| Crystal | Symmetry | Case | Functional | Result |
|---|---|---|---|---|
| TiSnF₈ | P2₁, No. 4 | (001) surface | r2SCAN+U+rVV10 | ionization energy 10.7 eV |
| WNiBe | Imma, No. 74 | (112) surface, without spin polarization | r2SCAN meta-GGA | work function φ 4.7 eV |
| Li5Ta6Se12 | P31m | - | r2SCAN meta-GGA | enthalpy of formation -1.1 eV/atom |
| Tl₂Ba₂₁F₄₈ | Immm, No. 71 | - | r2SCAN meta-GGA | theoretical density 5.05 g/cm^3; E_coh per atom 5.18 eV/atom |
| LuSc₃O₆ | R3, No. 146 | - | r2SCAN meta-GGA | calculated electronic band gap 4.8 eV |
| Ba2Sr2GeTe2 | Fdd2 | - | r2SCAN+rVV10 | theoretical density 5.03 g/cm^3; formation energy with respect to competing phases 59 meV/atom; E_coh per atom 3.91 eV/atom |
| CuAu₂V₃O₁₂ | C2/c, No. 15 | element: O | r2SCAN+U | surface oxygen vacancy formation energy 0.51 eV |
| Ti₃TaO₃N | Amm2, No. 38 | (110) surface | r2SCAN meta-GGA | work function φ 3.8 eV |
| Ca2HfO4 | Pbam | - | r2SCAN meta-GGA | shear modulus μ 76 GPa; Young's modulus 192 GPa |
| Cu₃PSe₂S₂ | Pc, No. 7 | - | r2SCAN meta-GGA | shear modulus μ 35 GPa; Young's modulus 91 GPa |
| Pt₃Tl₂Ga | P6/mmm, No. 191 | - | r2SCAN meta-GGA | bulk modulus B 110 GPa |
| Ti2O2(SO4)(OH)2·2H2O | C2/c | - | HSE06 hybrid DFT | calculated electronic band gap 5.1 eV |
| NaCuSe | P6₃/mmc, No. 194 | - | DD-r2SCANH with spin-orbit coupling | calculated electronic band gap 1.3 eV |
| ThGa2Si2 | P63/mmc | (0001) surface | r2SCAN meta-GGA | surface energy 0.8 J/m² |
| MgAl₃PTe₄ | P1, No. 1 | - | r2SCAN meta-GGA | net spin moment 0.0 μB/atom |
| Y₈AgSc₇O₁₆(O₂)₈ | Cm, No. 8 | - | r2SCAN meta-GGA | calculated electronic band gap 0.5 eV |